Calculated properties

[scalar-relativistic PBE0] Co + Lu system (two neutral atoms in free space), lowest electronic state found, head-on collision, vs. center-of-mass energy (remark: not checked against measurements): distance of closest approach (at 1000 eV) = 0.633 Å, distance of closest approach (at 3000 eV) = 0.4604 Å
[r2SCAN meta-GGA] MgO (Fm-3m), B on Mg's site next to interstitial H, charge +2, Cs symmetry, local vibrational mode: the highest of 7, mainly a stretch of O-H: share of the mode's kinetic energy (on the defect's H) = 0.94, share of the mode's kinetic energy (on an O 0.97 Å from the defect's H) = 0.06, angle of the motion from a ⟨100⟩ direction (for the defect's H) = 14 degrees
[HSE06 hybrid DFT] elemental silicon-I, complex of substitutional In and substitutional B, charge -1, spin 1/2, about C3v symmetry, nucleus: Si with 4 Si at 2.36 to 2.39 Å, 3.54 Å from the atom with the most spin, mean of 3 alike (remark: the isotropic part lacks core polarization): principal ²⁹Si hyperfine value (smallest in size) = -24.7 MHz, principal ²⁹Si hyperfine value (middle in size) = -25.3 MHz, principal ²⁹Si hyperfine value (largest in size) = -45.7 MHz
[r2SCAN meta-GGA] amorphous InGaZnO4, O atom (bonded to 2 In and 2 Ga at 1.87 to 2.38 Å), defect-free, quenched sample 8 (remark: such values missed their lab check; a learned potential made the glass; the sign means little, as η is near 1): quadrupole coupling C_Q of ¹⁷O = 1.76 MHz, field-gradient asymmetry η = 0.93
[harmonic transition-state theory on RPBE//rev-vdW-DF2] H-transfer step from adsorbed CH₃CH₂CHC to the Rh(211) surface, CH₃CH₂CHC* → CH₂CH₂CHC* + H*: log10 of the forward rate constant in s⁻¹ (200 °C) = 5.5, log10 of the forward rate constant in s⁻¹ (300 °C) = 6.6, log10 of the forward rate constant in s⁻¹ (400 °C) = 7.4, log10 of the backward rate constant in s⁻¹ (300 °C, per site at unit coverages) = 7.7
[DFT (PBEsol)] a 3-atom Ir cluster on Ti(0001), lowest form found, unreacted with the surface (remark: the same calculation in r2SCAN+rVV10 missed its lab check; includes a change of the slab's own moment; the program warned about an electronic state; the slab's magnetism may be an artefact): binding energy per atom against isolated adatoms (positive if bound) = -0.08 eV, energy to detach one atom as an isolated adatom = -0.01 eV, energy per atom relative to the bulk metal = -0.78 eV, binding energy per atom against free atoms (positive if bound) = 9.16 eV
[r2SCAN meta-GGA] tantalum(III) nitride (#225), tensile loading in the [110] direction, uniaxial stress state (remark: in r2SCAN the structure is unstable, or nearly so, even before it's strained): transverse strain (perpendicular to the load and to [001], at 1% tensile strain) = -0.8 %, transverse strain (perpendicular to the load and to [001], at 2.5% tensile strain) = -1.9 %, transverse strain (perpendicular to the load and to [001], at 5% tensile strain) = -3.5 %, transverse strain (perpendicular to the load and to [001], at 6.2% tensile strain) = -4.2 %, transverse strain (perpendicular to the load and to [001], at 6.9% tensile strain) = -4.7 %, transverse strain (perpendicular to the load and to [001], at 7.2% tensile strain) = -4.9 %
[r2SCAN meta-GGA] RhAl (Pm-3m), interstitial C, most stable site, C next to 2 Al and 4 Rh: vibrational energy ħω of C in the fixed host (lowest of three modes) = 65 meV, vibrational energy ħω of C in the fixed host (middle of three modes) = 65 meV, vibrational energy ħω of C in the fixed host (highest of three modes) = 112 meV
[HSE06 ΔSCF on r2SCAN+rVV10 geometries] amorphous SiO2 with 4.1 Si-CH3 per nm², C atom (in a molecule with no bond to the surface; bonded to 3 H and C; one of 4 alike) of intact adsorbed Si(OEt)4, coverage 0.69 per nm² (remark: its lab check passed, but had no case like this; one small patch, and a learned potential made the glass): core-level C 1s binding energy (from the vacuum level of the adsorbate-free surface, calibrated to one measured line) = 289.33 eV
[harmonic transition-state theory on r2SCAN+rVV10//rev-vdW-DF2] loss of one F atom from adsorbed SiCl₂F₂ to the surface, forming SiCl₂F* and F*, on Si-terminated TiSi₂ (C54) (111) (remark: the same calculation in rev-vdW-DF2 missed its lab check on barriers; DFT didn't follow the whole path): log10 of the forward rate constant in s⁻¹ (200 °C) = 4.2, log10 of the forward rate constant in s⁻¹ (300 °C) = 5.5, log10 of the forward rate constant in s⁻¹ (400 °C) = 6.5, log10 of the backward rate constant in s⁻¹ (300 °C, per site at unit coverages) = 4.3, log10 of the reaction probability per collision from the gas (300 °C) = -8.0
[TASK on r2SCAN geometries] Ga-doped Si₃Ge (P-4m2, 2.08% of Si sites substituted, 7.5×10²⁰ cm⁻³), ordered alloy, periodic array of neutral dopants, site beside 2 Si and 2 Ge, at the undoped r2SCAN lattice, site symmetry mm2, no spin-orbit coupling (remark: the same calculation in HSE06 missed its lab check; another form is close in energy, and other methods may prefer it): computed change in the band gap (undoped host with as many holes in jellium) = 0.017 eV, optical effective mass (undoped host with as many holes in jellium) = 0.316 m_e, unscreened plasma energy (undoped host with as many holes in jellium) = 1.81 eV
[DFT (PBEsol)] β-Si3N4(0001) with 6.0 NH2 and 6.0 NH per nm², band of the antisymmetric N-H stretch of hydrogen-bonded NH2 bonded to Hf and Si (one mode per cell) at the reacting site before the step N-HfCl3* + NH3 → N-HfCl2(NH2)* + HCl (earlier: HfCl4 binds at N-H and loses Cl as HCl), 1.5 nm² cell (remark: such values missed their lab check in r2SCAN+rVV10): harmonic wavenumber = 3322 cm-1
[r2SCAN+rVV10] pristine Mo(110) surface, reaction Hf(NMe2)4 → Hf(NMe2)3* + NMe2* (dissociative adsorption), surface cell area 1.12 nm² (remark: not checked against measurements): adsorption energy before reaction (negative if bound) = -3.72 eV, reaction energy (from the separated reactants to the product) = -3.84 eV
[optB88-vdW//rev-vdW-DF2] Al₃Ni₂ (#164), (11-21) facet, outer planes as cut: Al/Al/Ni/Al at depths of 0.0/0.6/0.9/1.2 Å, axes: 4.0 × 4.0 × 4.9 Å (remark: not checked against measurements): work function = 4.34 eV
[r2SCAN+SOC + Boltzmann transport with a constant mean free path] nickel antimonide sulfide (#198), r2SCAN lattice parameters and atomic positions (remark: the same calculation in r2SCAN missed its lab check; the mean Hall coefficient's sign depends on the scattering that is assumed; may not be converged): ordinary weak-field Hall coefficient at 295 K (negative if electron-like) = 4.29 ×10⁻¹⁰ m³/C
[one-shot HSE06 on r2SCAN+rVV10 orbitals and geometries] a free-standing (111) film of 5 cation layers cut from monoclinic (P21/c) ZrO2, with 1 × (O replaced by 2 F) on each face per 49 Å² cell (remark: not checked against measurements; the k-mesh can miss a band edge): ionisation energy (mean of both faces) = 8.58 eV, electron affinity (mean of both faces) = 3.19 eV, computed band gap (counting any surface states) = 5.39 eV